DFT results

monoclinic Nb-Ag compound Nb3Ag (001) (C2/m, no. 12) was studied in the study of adsorption in HSE06+D4 (starting from r²SCAN's structures) (remark: on one of two sides that nearly tie), where its E_ads(O) from HSE06+D4 equals 2.11 eV.

Within the study of adsorption in HSE06+D4 (starting from r²SCAN's structures), L12 Cu3Au (111) is found to have an E_ads(O) from HSE06+D4 of 1.27 eV, a ΔE_ads(OH) at the HSE06-D4 level of 0.08 eV and a HSE06+D4 adsorption energy difference ΔE_O* − ΔE_OH* of 1.19 eV.

The (0001) surface of Li2Pt2In (R-3m) was studied in the study of adsorption in HSE06+D4 (starting from r²SCAN+rVV10's structures), where its E_ads(O) from HSE06+D4 equals 0.36 eV, its ΔE_ads(CO) at the HSE06-D4 level equals -1.73 eV and its HSE06+D4 adsorption energy difference ΔE_O* − ΔE_CO* equals 2.08 eV.

hexagonal Ta4GeC2Sb2 (0001) (P-6m2, no. 187) was studied in the study of adsorption in HSE06+D4 (starting from r²SCAN's structures), where its E_ads(O) from HSE06+D4 equals 1.39 eV.

Within the study of adsorption in HSE06+D4 (starting from r²SCAN's structures), orthorhombic Pd-Hg-Al compound Pd2Hg2Al (010) (Cmmm, no. 65) is found to have an E_ads(O) from HSE06+D4 of 2.31 eV.

The (102) facet of tetragonal CuZn2InSe4 (copper zinc indium selenide) (I-42m, no. 121) was studied in the study of adsorption in HSE06+D4 (starting from r²SCAN's structures), where its E_ads(O) from HSE06+D4 equals 2.36 eV, its E_ads(S) from HSE06+D4 equals 0.65 eV and its ΔE_O* − ΔE_S* at the HSE06-D4 level equals 1.71 eV.

The (0001) facet of trigonal Ti2Ag3C (titanium silver carbide) (P-3m1, no. 164) was studied in the study of adsorption in HSE06+D4 (starting from r²SCAN's structures) (remark: on one of two sides that nearly tie), where its E_ads(O) from HSE06+D4 equals 2.51 eV.

orthorhombic Sc5Si2Sb2 (100) (Cmce, no. 64) was studied in the study of adsorption in HSE06+D4 (starting from r²SCAN's structures), where its E_ads(O) from HSE06+D4 equals -2.33 eV.

orthorhombic ZnIn2GeN4 (010) (Pna2_1, no. 33) was studied in the study of adsorption in HSE06+D4 (starting from r²SCAN's structures), where its E_ads(O) from HSE06+D4 equals 2.07 eV, its E_ads(S) from HSE06+D4 equals -0.60 eV and its ΔE_O* − ΔE_S* at the HSE06-D4 level equals 2.67 eV.

Within the study of adsorption in HSE06+D4 (starting from r²SCAN's structures), the (31-1) facet of monoclinic Y2Hf2N3 (yttrium hafnium nitride) (C2/m, no. 12) is found to have an E_ads(O) from HSE06+D4 of -2.90 eV.

The (100) surface of Ca3AlN3 (P21/c) was studied in the study of adsorption in HSE06+D4 (starting from r²SCAN+rVV10's structures), where its E_ads(O) from HSE06+D4 equals 0.25 eV, its E_ads(S) from HSE06+D4 equals -2.34 eV and its ΔE_O* − ΔE_S* at the HSE06-D4 level equals 2.59 eV.

tetragonal Sc3SiSb (001) (P4/nmm, no. 129) was studied in the study of adsorption in HSE06+D4 (starting from r²SCAN's structures), where its E_ads(O) from HSE06+D4 equals -0.25 eV.